harmonic transition-state theory on rev-vdW-DF2 predicts that the bond-breaking step SiI2N(CH3)2* → N(CH3)2* + SiI2* on C54-TiSi2(131) (a < b < c) terminated in Si/Ti (remark: this method missed its lab check on barriers; an adsorbate has partly split; further bonds break past the saddle) has a log10 of the forward rate constant in s⁻¹ (200 °C) of 7.1, a log10 of the forward rate constant in s⁻¹ (300 °C) of 8.3 and a log10 of the forward rate constant in s⁻¹ (400 °C) of 9.2.
harmonic transition-state theory on optB88-vdW//rev-vdW-DF2 predicts that the reaction Ru(PhEt)(chd)* → Ru(cyclo[C(CH2CH2)CHCHCHCHCH])(chd)* + H* on Ru(10-15) precovered with 11.8 H per nm² (1.69 nm² cell, PhEt: ethylbenzene, chd: 1,3-cyclohexadiene) (remark: the same calculation in rev-vdW-DF2 missed its lab check on clean surfaces' barriers; an adsorbate's ring lies on the surface, and has nearly left its metal; may be too fast, as any rise to the separated fragments isn't counted) has a log10 of the forward rate constant in s⁻¹ (200 °C) of 3.3, a log10 of the forward rate constant in s⁻¹ (300 °C) of 4.8 and a log10 of the forward rate constant in s⁻¹ (400 °C) of 5.9.
harmonic transition-state theory on optB88-vdW//rev-vdW-DF2 gives the reaction SiCl3CH3* → SiCl2CH3* + Cl* on Co/Si-terminated CoSi2(110) (remark: the same calculation in rev-vdW-DF2 missed its lab check on barriers) a log10 of the forward rate constant in s⁻¹ (200 °C) of 4.8, a log10 of the forward rate constant in s⁻¹ (300 °C) of 6.0, a log10 of the forward rate constant in s⁻¹ (400 °C) of 6.9, a log10 of the backward rate constant in s⁻¹ (300 °C, per site at unit coverages) of 0.4 and a log10 of the reaction probability per collision from the gas (300 °C) of -5.4.
harmonic transition-state theory on optB88-vdW//rev-vdW-DF2 predicts that the reaction Al(Me-amd)(CH3)2* → Al(Me-amd)(CH3)* + CH3* on Al-terminated θ-CuAl2(001) (Me-amd: N,N'-dimethylacetamidinate) (remark: the same calculation in rev-vdW-DF2 missed its lab check on barriers; the barrier may be far too high, as the top wasn't joined to the reactant; no saddle, as the path falls straight to the products) has a log10 of the forward rate constant in s⁻¹ (200 °C) of 3.8, a log10 of the forward rate constant in s⁻¹ (300 °C) of 5.2, a log10 of the forward rate constant in s⁻¹ (400 °C) of 6.1, a log10 of the backward rate constant in s⁻¹ (300 °C, per site at unit coverages) of 3.5 and a log10 of the reaction probability per collision from the gas (300 °C) of -0.2.
harmonic transition-state theory on rev-vdW-DF2 predicts that Mo(C6H6)2(NH3)* → Mo(C6H6)(NH3)* + C6H6* on the Mo/N-terminated β-Mo2N(001) surface (remark: this method missed its lab check on barriers; an adsorbate's ring lies on the surface, and has nearly left its metal) has a log10 of the forward rate constant in s⁻¹ (200 °C) of 6.5, a log10 of the forward rate constant in s⁻¹ (300 °C) of 7.8 and a log10 of the forward rate constant in s⁻¹ (400 °C) of 8.7.
harmonic transition-state theory on optB88-vdW//rev-vdW-DF2 gives the reaction HCOOH* → COOH* + H* on Rh(211) precovered with 9.4 CO per nm² (1.07 nm² cell) (remark: the same calculation in rev-vdW-DF2 missed its lab check on clean surfaces' barriers; the barrier may be too high, as the path starts above the reactants' lowest state) a log10 of the forward rate constant in s⁻¹ (200 °C) of 2.4, a log10 of the forward rate constant in s⁻¹ (300 °C) of 4.1 and a log10 of the forward rate constant in s⁻¹ (400 °C) of 5.4.
harmonic transition-state theory on rev-vdW-DF2 gives the reaction MoCp2Cl2* → MoCpCl2* + (Cp)* on Mo(110) precovered with 1.7 (Cp) per nm² (lateral cell area: 1.75 nm²) (remark: this method missed its lab check on clean surfaces' barriers; an adsorbed state may be short-lived; the path may rise further; only an estimate, as no saddle converged; may be too fast, as any rise to the separated fragments isn't counted) a log10 of the forward rate constant in s⁻¹ (200 °C) of 7.5, a log10 of the forward rate constant in s⁻¹ (300 °C) of 8.3 and a log10 of the forward rate constant in s⁻¹ (400 °C) of 8.9.
harmonic transition-state theory on RPBE//rev-vdW-DF2 predicts that the reaction iPr-amd* → CH3CH(CH3)NCCH3* + CH3CH(CH3)N* on Al-terminated NiAl(100) (iPr-amd: N,N'-diisopropylacetamidinate) has a log10 of the forward rate constant in s⁻¹ (200 °C) of 8.1, a log10 of the forward rate constant in s⁻¹ (300 °C) of 8.8, a log10 of the forward rate constant in s⁻¹ (400 °C) of 9.3 and a log10 of the backward rate constant in s⁻¹ (300 °C, per site at unit coverages) of 2.6.